Simulation summary

the gas-phase dissociation GaMe2(OEt) → GaMe2 + OEt by B2GP-PLYP-D3(BJ)//ωB97X-D3(BJ) (remark: not checked against measurements; a structure keeps a stray imaginary mode) => bond dissociation energy at 0 K 4.13 eV
GaN(000-1):H, reaction GaCH3(g) → GaCH3* (adsorption of a growth species), 3/4 ML H, 1.05 nm² supercell by rev-vdW-DF2//r2SCAN+rVV10 (remark: not checked against measurements) => adsorption energy (negative if bound) -1.12 eV